According to r2SCAN on HSE06 geometries, O on C's site next to a vacancy of C in 4H-SiC in P63mc (4H polytype, charge +1, spin 1/2, on the hexagonal site of C and the quasi-cubic site of C, about Cs symmetry) has a net spin on all the C atoms of 0.35 electrons, a net spin on all the O atoms of 0.00 electrons and a net spin on all the Si atoms of 0.65 electrons.